Calculated properties

Crystal; System; Theory; Remark; Δns in the atomic sphere relative to the same atom without the defect
amorphous Ga-Zn mixed oxide with a molar Ga-to-Zn ratio of 2:1; "Ga atom (with a share of the trapped electrons; neighbours O at 1.94, 1.94 and 2.23 Å; H at 1.76 Å; nearest metal Ga at 2.50 Å; 1.74 Å from the defect) at an O vacancy with one H 3.0 Å away (charge -1; as H on metal; the missing O was bonded to 2 Ga and 2 Zn; the metals nearest to the vacant site are Ga at 1.1 Å, Ga at 1.7 Å, Zn at 2.5 Å, Ga at 3.2 Å and Zn at 3.4 Å)"; r²SCAN; "a learned potential made the glass; metals trap two of the electrons; includes a lasting rearrangement of the glass"; 0.10
amorphous In-Ga-Zn-O (In:Ga:Zn = 5:1:6); "In atom (with a share of the trapped electrons; neighbours O at 2.12, 2.15 and 2.20 Å; nearest metal Zn at 2.60 Å; 1.27 Å from the defect) at an O vacancy (charge 0; the missing O was bonded to 1 In and 2 Zn; nearest metals In at 1.3 Å, Zn at 1.7 Å, Zn at 2.7 Å, Zn at 2.8 Å and Zn at 3.2 Å)"; r²SCAN; "a learned potential made the glass; includes a lasting rearrangement of the glass"; 0.19